Calculated properties

At the HSE06 level, Al on Ga's site with added F near the interface of amorphous SiO2 on amorphous InGaZnO4 (model 2) (6.4 Å into the amorphous InGaZnO4 from interface 1) (remark: one site in one model; its depth differs with its charge) shows a spin-only total magnetic moment of the supercell, charge state +1 of 0.00 μB.
According to HSE06 on r²SCAN geometries, an O atom (bonded to 2 Ga and 1 Zn; 2.74 Å from the defect) at interstitial H (charge -1; as a hydroxyl; nearest metals Ga at 2.2 Å, Ga at 2.5 Å, Ga at 2.7 Å, Zn at 2.8 Å and In at 3.0 Å) in amorphous-phase InGaZnO4 (remark: such values missed their lab check; a learned potential made the glass; metals trap two of the electrons, and in HSE06 such forms are almost never as stable as charge +1; includes a lasting rearrangement of the glass) has a nuclear quadrupole coupling constant C_Q of ¹⁷O of 5.36 MHz.
According to ωB97M-V/SMD//B3LYP-D4, the aqueous cleavage of the Si-O bond of Si(CH3)-O at a corner of the cage Si4O6, whose other corners bear H (a cluster model of a low-k organosilicate) by HF (3 added explicit waters, c(etchant) = 1 mol/L, along the associative path) (remark: this method missed its lab check) has an effective activation Gibbs energy at 25 °C (maximum rise above the lowest preceding minimum, reactants included) of 58.6 kJ/mol, a log10 of the Eyring rate constant per bond (s⁻¹) at 25 °C and 1 M etchant of 2.5 and a log10 of the bimolecular Eyring rate constant per bond (L mol⁻¹ s⁻¹, 25 °C, dilute limit) of 2.5.
At the PBEsol on r²SCAN geometries level, an extra In atom in amorphous Si2N2O (charge +1, mean over cells) (remark: not checked against measurements; a learned potential made the glass; a lower path may be missing) shows a migration barrier over 10 Å from the lowest-energy site of 4.24 eV.
At the ωB97M-V/C-PCM//B3LYP-D4 level, H2SO4-mediated Ge–O cleavage of Ge(OH)3-OSiH3 in water (cluster model for the oxide of SiGe) (with 3 extra waters treated explicitly, 1 mol L⁻¹ preassembled etchant, via an associative path other than the lowest path identified) (remark: this method missed its lab check; rough, as a constrained structure stands in for a saddle) shows an effective activation Gibbs energy at 25 °C (maximum rise above the lowest preceding minimum, reactants included) of 46.3 kJ/mol.
At the r²SCAN+rVV10 level, the etch reaction HfF4(s) + 2 CH3OH(g) → HfF2(OCH3)2(g) + 2 HF(g) of periodic bulk crystal of HfF4 (C2/c) shows a total reaction energy per atom removed of 3.53 eV.
At the r²SCAN+rVV10 level, the reaction Si-H + H2 → Si-H + H2 of one molecule with one Si-H bond in amorphous hydrogenated silicon carbonitride (a-SiCN:H) containing 39 at.% hydrogen (Si36N22C28H54 model) (Si–H 1.48 Å, one bond taken as typical, target Si bearing 1 H, 1 N and 2 C, outgoing H linked to 1 Si) (remark: the glass is a bond-switching model; other bonds change too) shows a zero-point correction to E_TS, with the free gas and the empty glass as reference of 0.11 eV.
According to r²SCAN on r²SCAN+rVV10 geometries, a surface Mo atom (bonded to 10 Mo, and to 3 C of the adsorbate; level with the adsorbate-free surface's top heavy atom) beside intact adsorbed PhSH on clean (110) surface of molybdenum (adsorbed at an areal density of 0.89/nm²) (remark: at best metastable, as a reacted form is lower) has a ground-state q_Bader(Mo) of 0.31 e and a Mo Bader charge (core-hole state, incl. hole charge) of -0.15 e.
According to LAK on r²SCAN geometries, an In atom (with a share of the trapped electrons; neighbours O at 2.10, 2.12, 2.12 and 2.64 Å; nearest metal In at 2.88 Å; 3.46 Å from the defect) at an O vacancy holding one H (charge -1; as H on metal; the missing O was bonded to 2 In, 1 Ga and 1 Zn; nearest metals Zn at 1.9 Å, In at 2.0 Å, In at 2.5 Å, Ga at 2.6 Å and Zn at 3.2 Å) in amorphous multicomponent oxide with In, Ga and Zn cations in a mole ratio of 2:1:2 (remark: such values missed their lab check, which had only other elements; a learned potential made the glass; metals trap two of the electrons, and in HSE06 such forms are almost never as stable as charge +1) has a ¹¹⁵In NQCC (C_Q) of 187 MHz and an asymmetry parameter η of the electric field gradient tensor of 0.86.
According to transition-state theory on CCSD(T)//PBE0-D3(BJ) with Lindemann falloff, the gas-phase reaction BH2I → BI + H2 (remark: the same calculation in ωB97M-V missed its lab check on main-group rates) has a log10 of the rate constant in s⁻¹ at 300 °C in 100 Pa of N2 of -21.1.
At the B2GP-PLYP-D3(BJ)//ωB97X-D3(BJ) level, the electron-impact fragmentation of FNO gas into the cation NF⁺ and the atomic anion O⁻ (remark: not checked against measurements) shows a reaction threshold energy from thermochemistry at 0 K of 16.54 eV.
At the B2GP-PLYP-D3(BJ)//ωB97X-D3(BJ) level, gaseous SiF2(NH2) (name: amidodifluorosilicon) (remark: not checked against measurements) shows a first vertical ionization energy of 8.90 eV, an adiabatic ionization energy of 7.52 eV, a vertical electron affinity (VEA) of 0.84 eV, an adiabatic electron affinity (AEA) of 1.61 eV and a vertical detachment energy of the anion of 2.48 eV.
At the harmonic transition-state theory on rev-vdW-DF2 level, SiClCH3(ads) → SiCH3(ads) + Cl(ads) on Si-terminated Mo3Si(110) (remark: this method missed its lab check on barriers) shows a log10(k_1/s⁻¹), forward step, T = 200 °C of 10.0, a log10(k_1/s⁻¹), forward step, T = 300 °C of 10.6, a log10(k_1/s⁻¹), forward step, T = 400 °C of 11.0 and a log10 k_b (s⁻¹ per site, unit coverages) at 300 °C of 9.9.
At the r²SCAN-D4//ωB97X-D3(BJ) level, the dissociative (e,2e) reaction of gas-phase RuBr2(CO)3 leading to neutral RuBr(CO)3 and the Br⁺ ion (remark: not checked against measurements) shows a reaction threshold energy from thermochemistry at 0 K of 14.52 eV.
According to HSE06 (partly with r²SCAN force constants) + T-matrix and Boltzmann transport, Pt on Mg's site in MgO (Fm-3m) (charge +2, no free-carrier scattering, 1e20 defects/cm³) (remark: the same calculation in r2SCAN missed its lab check on dopants that give free carriers) has a κ_lat at room temperature with the defects modeled as pure mass disorder of 42.1 W/(m·K).
At the rev-vdW-DF2 level, the decomposition of chemisorbed or physisorbed CH3CH2CHC to surface-bound CH3CHCHC and H on Al/Rh-terminated RhAl(110) (remark: not checked against measurements) shows a reaction energy E_rxn, non-interacting separate adsorbates of 0.13 eV.
According to PBE0-D3(BJ)//ωB97X-D3(BJ), the gas-phase dissociative electron attachment e⁻ + TiH2Cl → TiH2 + Cl⁻ (remark: not checked against measurements) has a reaction threshold energy from thermochemistry at 0 K of 1.13 eV.
According to PBE0-D3(BJ)/SMD//B3LYP-D4, the aqueous reaction of the HF2⁻ ion with Zr(OH)3-NHZr(OH)3 (a model cluster for the oxidised surface of zirconium nitride) that breaks the Zr–N bond (extra explicit waters: 3, etchant: 1 M, path: new group binds to the metal first) (remark: this method missed its lab check; includes the metal's uptake of water; the metal may hold too few waters; forms with a further bridge, which can be much lower, were left out) has a Gibbs free energy of the reactant complex relative to the separated reactants at 25 °C of -87.9 kJ/mol, a G(TS1) − G(separated reactants) for Zr–F formation at 25 °C of -73.9 kJ/mol, a ΔG(INT1) at 25 °C relative to separated reactants (scissile bond intact, incoming non-water ligand coordinated to the metal) of -135.6 kJ/mol, a Gibbs free energy of TS2 (Zr–F bond formation) relative to the separated reactants at 25 °C of -111.2 kJ/mol, a Gibbs free energy of the second intermediate (bond intact, new non-water ligand on the metal) relative to the separated reactants at 25 °C of -178.1 kJ/mol and a G_rel of the product complex (25 °C, reference: infinitely separated reactants) of -191.8 kJ/mol.
At the LAK on r²SCAN geometries level, an O atom (bonded to 1 In, 1 Ga and 2 Zn; 2.72 Å from the defect) at interstitial H (charge +1; as a hydroxyl; nearest metals Zn at 2.4 Å, In at 2.4 Å, Zn at 2.5 Å, Zn at 2.7 Å and Zn at 2.7 Å) in amorphous multicomponent oxide with In, Ga and Zn cations in a mole ratio of 1:3:2 (remark: such values missed their lab check; a learned potential made the glass; the sign means little, as η is near 1) shows a nuclear quadrupole coupling constant C_Q of ¹⁷O of -2.74 MHz.
At the r2SCAN level, a Ga atom (bonded to 5 O at 1.88 to 2.09 Å) in amorphous-phase Ga2O3 (quenched structure 3, no defects) (remark: such values missed their lab check; a learned potential made the glass; the sign means little, as η is near 1) shows a ⁷¹Ga quadrupole coupling constant (C_Q) of -16.1 MHz and an asymmetry parameter η of the electric field gradient tensor of 0.92.
According to ωB97M-V//PBE0-D3(BJ), the gas-phase reaction SiMe3(StBu) → SiMe3(SH) + Me2C=CH2 (remark: not checked against measurements) has an enthalpy of reaction at 298 K of 65.7 kJ/mol, a Gibbs free energy change of the reaction at 298 K and 1 bar of 9 kJ/mol, a Gibbs free energy change of the reaction at 500 K and 1 bar of -30 kJ/mol and a Gibbs free energy change of the reaction at 700 K and 1 bar of -70 kJ/mol.
According to r²SCAN+rVV10, the reaction Zr(NMe2)4 → C8H23N4Zr* + H* (by C-H scission; Zr(NMe2)4 = tetrakis(dimethylamido)zirconium) at a full inhibitor layer of acetylacetone (enol) (bound by Hacac → C5H7O2* + ½ H2; 2.7 per nm²), less one molecule per cell, on bare W(110) (1.48 nm² cell) has a q_Bader of the reacting W atom at the transition state of 0.19 e, a q_Bader of the reacting C atom at the transition state of 0.06 e and a q_Bader of the reacting H atom at the transition state of -0.16 e.
At the B2GP-PLYP-D3(BJ)//ωB97X-D3(BJ) level, the gas-phase dissociative electron attachment e⁻ + n-C5H12 → CH3CHCH2CH2CH3⁻ + H (parent molecule: pentane) (remark: not checked against measurements) shows a reaction threshold energy from thermochemistry at 0 K of 4.30 eV.
At the B3LYP-D4/C-PCM with no outer waters level, the [Al(NCS)(H2O)5]²⁺ complex in water (octahedral, singlet, ligand bound by 1 N; ligand, in any protonation state: thiocyanate) shows an Al–N(ligand) distance of 1.874 angstrom, a shortest Al–OH2 bond length of 1.914 angstrom and a maximum Al–O(water) bond length of 1.934 angstrom.
According to PBEsol + transition-state theory with r²SCAN vibrations, WAl5 (P6322, #182) (ideal stoichiometry) (remark: the same calculation in r2SCAN missed its lab check on diffusion in compounds; a lower path may exist) has an activation energy for net-transport (non-tracer) diffusion of Al along the c axis at 300 °C of 2.18 eV, a log₁₀(D_c / cm² s⁻¹) for net Al transport at 100 °C (non-tracer) of -30.6, a log₁₀(D_c / cm² s⁻¹) for net Al transport at 300 °C (non-tracer) of -20.3 and a log₁₀(D_c / cm² s⁻¹) for net Al transport at 400 °C (non-tracer) of -17.5.
At the HSE06 on r²SCAN geometries level, an O atom (bonded to 2 In and 1 Zn; 3.54 Å from the defect) at interstitial H (charge +1; as a hydroxyl; nearest metals Ga at 2.5 Å, Zn at 2.6 Å, In at 2.8 Å, In at 2.8 Å and In at 3.0 Å) in amorphous In-Ga-Zn oxide (In:Ga:Zn = 2:2:1) (remark: such values missed their lab check; a learned potential made the glass) shows a nuclear quadrupole coupling constant C_Q of ¹⁷O of 5.06 MHz.
According to HSE06 (partly with r²SCAN force constants) + T-matrix and Boltzmann transport, Ga_Zn in wurtzite ZnO (defect charge +1, concentration 1e20 cm⁻³, carrier-phonon scattering not included) (remark: the same calculation in r2SCAN missed its lab check on dopants that give free carriers; the defect's scattering is probably a little low) has a mean phonon scattering rate at 1.5 THz due solely to defect-induced IFC changes of 0.38 ns⁻¹, a mean phonon scattering rate at 2 THz due solely to defect-induced IFC changes of 1.1 ns⁻¹, a mean phonon scattering rate at 3 THz due solely to defect-induced IFC changes of 7.9 ns⁻¹ and a mean phonon scattering rate at 4 THz due solely to defect-induced IFC changes of 15 ns⁻¹.
At the ωB97M-V//ωB97X-D3(BJ) level, the reactant complex of the gas-phase ligand exchange SiH3N(CH3)2 + Al(C2H5)3 → SiH2(CH2CH3)(N(CH3)2) + AlH(C2H5)2 (singlet) (remark: not checked against measurements) shows a ΔH_298 with respect to the isolated reactants of -93.7 kJ/mol.
According to PBEsol ΔSCF on r²SCAN+rVV10 geometries, an N atom (in C6H16HfN2; bonded to 2 C and Hf) of the adsorbed product of the step O-H* + O-Hf(NEtMe)3* → (O)2Hf(NEtMe)2* + HNEtMe (earlier: Hf(NEtMe)4 binds at O-H and loses NEtMe as HNEtMe) on hydroxylated monoclinic HfO2(-111) surface (2.3 terminal OH/nm², 2.3 bridging OH/nm²) (adsorbed at an areal density of 0.76/nm²) (remark: its lab check passed, but had no case like this; the product may have lower forms) has a N 1s binding energy (referenced to the vacuum level of the adsorbate-free surface, calibrated to one measured line) of 402.78 eV.
According to r²SCAN+rVV10, adsorbed SiI4 on the clean (001) surface of C54-TiSi2 (molecularly adsorbed at 0.64 per nm²) (remark: not checked against measurements; partly dissociated, with a bond stretched by over 18%; the thin slab distorts; the surface is metastable, as it has a lower form; at best metastable, as a reacted form is lower in r2SCAN+rVV10; a bond of the surface opens) has an adsorbate binding energy E_b (more negative = stronger binding) of -3.46 eV.
At the harmonic transition-state theory on optB88-vdW//rev-vdW-DF2 level, the reaction Ta(CH2)(CH3)* → Ta(CH3)* + CH2* on Si-terminated TaSi2(10-12) (remark: the same calculation in rev-vdW-DF2 missed its lab check on barriers) shows a log10(k_1/s⁻¹), forward step, T = 200 °C of 2.9, a log10(k_1/s⁻¹), forward step, T = 300 °C of 4.6 and a log10(k_1/s⁻¹), forward step, T = 400 °C of 5.8.
At the LDA level, wurtzite-structure AlN containing 8.33 at.% magnesium and 8.33 at.% silicon relative to total cations (zero pressure, one Al40Mg4Si4N48 SQS, single-domain state) (remark: not checked against measurements) shows a C11 of 380 GPa, a C12 of 140 GPa, a C13 of 111 GPa, a C33 of 349 GPa and a C44 of 111 GPa.